Computed values

At the DFT (PBEsol) level, Cs2LiAgBr2Cl2 [Pmm2] shows a calculated electronic band gap of 2.33 eV.

According to DFT (PBEsol), HfAuCuIn [F-43m] has a lowest q = 0 optical phonon frequency ν_opt (minus sign if imaginary) of 105.8 cm⁻¹.

At the DFT (r2SCAN) level, Ni2PdCuIn8 [P422] shows a V/N of 19.1 Å3/atom.

According to hybrid DFT (HSE06), VAu5Ag2 [I4/mmm] has a calculated electronic band gap of 0.00 eV.

According to PET-OMAD-S (machine-learned potential), AgZn5 [P4/mmm] has a lowest q = 0 optical phonon frequency ν_opt (minus sign if imaginary) of 51.59 cm⁻¹.

At the TPSS level, Sb3Se3O [P63/m] (remark: doubtful) shows a density of electronic states g(E) within roughly 0.4 eV on either side of the Fermi level of 0.273 states/eV per atom.

At the hybrid DFT (HSE06) level, a two-dimensional crystal of SnInSbTe4 (remark: doubtful: it includes the strain energy of another functional's geometry) shows a formation energy from the elements of -0.24 eV atom⁻¹.

At the revM11 level, BeHgSnSe4 [I-4] shows a calculated electronic band gap of 5.68 eV.

According to DFT (LDA), Pb4CaO5 [I4/m] (remark: doubtful: it includes the strain energy of another functional's geometry) has a formation energy from the elements of -1.62 eV atom⁻¹.

According to optB86b-vdW, cubic perovskite SrNbO3 [Pm-3m] (at 5 GPa) has a density of electronic states g(E) within roughly 0.2 eV on either side of the Fermi level of 0.241 states/eV per atom.

At the hybrid DFT (HSE06) level, Y4Al5Zn [Amm2] (-0.5% uniaxial strain along [100]) shows a V/N of 22.3 Å3/atom.

According to MEAM (force field), CoPt2 [I4/mmm] (+1% biaxial strain in the (001) plane) has an E(ε) − E(0) of 2.403 meV per atom and an average in-plane stress (σxx + σyy)/2 (tensile > 0) of 2.678 GPa.

According to MACE-MPA-0 (machine-learned potential), Hf2MoWO10 [Pm] has a V/N of 13.5 Å3/atom.

According to DFT (r2SCAN), LiLa2NbO6 [P21/c] (+0.5% uniaxial strain along [001]) has a maximum first-shell bond length around lanthanum of 2.832 angstrom and an average Poisson strain of -0.170 %.

At the DFT (r2SCAN) level, Cr2TiW2N5 [P3m1] (+2% biaxial strain in the (0001) plane) shows a net spin moment of 0.27 Bohr magnetons per atom.

According to PBEsol+SOC, La2Ni4CoSi3 [P-4m2] has a calculated electronic band gap of 0.00 eV.

According to rVV10, C4H12Br6O4Ta2 [P-1] (remark: doubtful) has a directionally averaged hole effective mass (harmonic mean) of 4.721 m₀.

According to DFT (PBEsol), Cs2AuIrCl6 [Fm-3m] has a V/N of 25.3 Å3/atom.

According to DFT (PBEsol), Ga5N2P2Sb [R3m] (remark: doubtful) has a density of electronic states g(E) within roughly 0.2 eV on either side of the Fermi level of 0.209 states/eV per atom.

According to MS0, Pt2HfGe2 [I4/mmm] has a density of electronic states g(E) within roughly 0.2 eV on either side of the Fermi level of 0.414 states/eV per atom.

At the optB88-vdW level, CS2 [Pbcn] (remark: doubtful) shows a CBM effective mass of 1.35 m₀.

Measurements on unstrained BeSe (F-43m) find a band gap of 4.2 eV. At the DD-PBE0 level, zinc-blende BeSe [F-43m] (-1% biaxial strain in the (111) plane) shows a calculated electronic band gap of 3.54 eV.

According to r2SCAN+rVV10, MoPt2Se5Te [P3m1] has a calculated electronic band gap of 0.00 eV.

At the hybrid DFT (HSE06) level, FeNiF6 [R-3] (at 2 GPa) (remark: doubtful: the run may have ended in a false, metastable or unconverged electronic or spin state) shows a calculated electronic band gap of 0.00 eV.